First-principles data

At the r2SCAN+rVV10 level, V2Ni3(001) (No. 63) (8.2 Å film) shows a density of states within about 0.2 eV of the Fermi level of 0.947 states/eV per atom, a spin polarisation near the Fermi level of 28.22 % and a largest spin moment on one atom of 1.494 μB.
At the PET-OMat-S (machine-learned potential) level, a substitutional lead impurity at the gallium site (Pb_Ga) in Ga2Al4AsSb5 (No. 25) (1 in 8) shows a substitution energy of 1.01 eV.
At the DFT (r2SCAN) level, Hf3VS4Se4 (No. 6) shows a density of states within about 0.4 eV of the Fermi level of 0.288 states/eV per atom and a spin polarisation near the Fermi level of 68.46 %.
At the hybrid DFT (HSE06) level, a (110) surface slab of W2IrRh (about 8 Å thick, with Ni for the outermost Rh) shows a work function of 4.58 eV.